According to DFT (r2SCAN), an O atom (bonded to 1 In and 2 Ga; 3.87 Å from the defect) at an O vacancy holding one H (charge +1; as H on metal; the missing O was bonded to 3 In; nearest metals In at 2.0 Å, In at 2.1 Å, In at 2.5 Å, Ga at 3.2 Å and In at 3.5 Å) in amorphous indium gallium oxide with an atomic In:Ga ratio of 1:1 (remark: such values missed their lab check; a learned potential made the glass) has a C_Q (e²qQ/h) of ¹⁷O of 4.12 MHz and an electric field gradient asymmetry parameter of 0.45.
At the r2SCAN with semicore states level, an O atom (bonded to 4 Zn at 1.94 to 2.01 Å) in a-InGaZnO (In:Ga:Zn = 1:1:2) (pristine structure from quench run 3) (remark: such values missed their lab check; a learned potential made the glass; the sign means little, as η is near 1) shows a C_Q (e²qQ/h) of ¹⁷O of -1.74 MHz.
According to HSE06 on r2SCAN geometries, an O atom (bonded to 2 In and 2 Zn; 3.85 Å from the defect) at an O vacancy (charge +2; the missing O was bonded to 3 In; nearest metals In at 2.1 Å, In at 2.2 Å, In at 2.6 Å, In at 2.7 Å and Zn at 3.6 Å) in a-InGaZnO (In:Ga:Zn = 3:1:2) (remark: such values missed their lab check; a learned potential made the glass; the sign means little, as η is near 1) has a C_Q (e²qQ/h) of ¹⁷O of 2.10 MHz.
According to LAK on r2SCAN geometries, an O atom (bonded to 1 In and 2 Ga at 1.86 to 2.23 Å) in InGaZnO<sub>4</sub> (amorphous, low density, 4.75 g/cm³) (pristine structure from quench run 3) (remark: such values missed their lab check; a learned potential made the glass) has a C_Q (e²qQ/h) of ¹⁷O of 5.31 MHz.
According to LAK on r2SCAN geometries, an O atom (bonded to 3 In; 2.76 Å from the defect) at interstitial H (charge -1; as H on metal; nearest metals In at 1.9 Å, Ga at 2.4 Å, In at 2.6 Å, Ga at 2.9 Å and In at 3.0 Å) in amorphous In-Ga oxide (In:Ga = 2:1) (remark: such values missed their lab check; a learned potential made the glass; usually not the lowest form at this charge) has a C_Q (e²qQ/h) of ¹⁷O of 3.74 MHz.
At the DFT (r2SCAN) level, an O atom (bonded to 3 Ga at 1.83 to 1.88 Å) in amorphous Ga2O3 (defect-free, quenched sample 4) (remark: such values missed their lab check; a learned potential made the glass) shows a C_Q (e²qQ/h) of ¹⁷O of 6.26 MHz and an electric field gradient asymmetry parameter of 0.31.
According to DFT (r2SCAN), an O atom (bonded to 1 In and 2 Ga at 1.81 to 2.10 Å) in a-InGaZnO (In:Ga:Zn = 1:4:1) (pristine structure from quench run 1) (remark: such values missed their lab check; a learned potential made the glass) has a C_Q (e²qQ/h) of ¹⁷O of 5.64 MHz and an electric field gradient asymmetry parameter of 0.61.
According to DFT (r2SCAN), an O atom (bonded to 4 In; 3.45 Å from the defect) at interstitial H (charge -1; as H on metal; nearest metals Ga at 1.5 Å, In at 2.3 Å, In at 2.9 Å, In at 3.1 Å and In at 3.3 Å) in a-InGaZnO (In:Ga:Zn = 2:1:1) (remark: such values missed their lab check; a learned potential made the glass; usually not the lowest form at this charge; includes a lasting rearrangement of the glass) has a C_Q (e²qQ/h) of ¹⁷O of 1.53 MHz and an electric field gradient asymmetry parameter of 0.89.
At the HSE06 on r2SCAN geometries level, an O atom (bonded to 2 In and 1 Ga; 2.69 Å from the defect) at interstitial H (charge -1; as H on metal; nearest metals Ga at 1.6 Å, Ga at 2.1 Å, Zn at 2.9 Å, Ga at 3.2 Å and Ga at 3.2 Å) in a-InGaZnO (In:Ga:Zn = 2:1:2) (remark: such values missed their lab check; a learned potential made the glass; usually not the lowest form at this charge) shows a C_Q (e²qQ/h) of ¹⁷O of 5.87 MHz.
At the DFT (r2SCAN) level, an O atom (bonded to 4 In; 2.65 Å from the defect) at an O vacancy holding two H (charge 0; as two H on metals; the missing O was bonded to 4 In; nearest metals In at 2.1 Å, In at 2.2 Å, In at 2.3 Å, In at 2.3 Å and In at 3.4 Å) in a-InGaZnO (In:Ga:Zn = 10:1:1) (remark: such values missed their lab check; a learned potential made the glass) shows a C_Q (e²qQ/h) of ¹⁷O of -1.55 MHz and an electric field gradient asymmetry parameter of 0.73.
At the LAK on r2SCAN geometries level, an O atom (bonded to 1 In, 1 Ga and 2 Zn; 3.09 Å from the defect) at an O vacancy (charge 0; the missing O was bonded to 1 Ga and 2 Zn; nearest metals Ga at 1.6 Å, Zn at 1.7 Å, Zn at 1.7 Å, Zn at 3.0 Å and Zn at 3.2 Å) in a-InGaZnO (In:Ga:Zn = 5:1:3) (remark: such values missed their lab check; a learned potential made the glass) shows a C_Q (e²qQ/h) of ¹⁷O of 2.52 MHz.
At the r2SCAN with semicore states level, an O atom (bonded to 1 In and 2 Ga at 1.82 to 2.14 Å) (the lower in coupling of 2 such) in a-InGaZnO (In:Ga:Zn = 1:3:2) (pristine structure from quench run 4) (remark: such values missed their lab check; a learned potential made the glass; the sign means little, as η is near 1) shows a C_Q (e²qQ/h) of ¹⁷O of 3.96 MHz.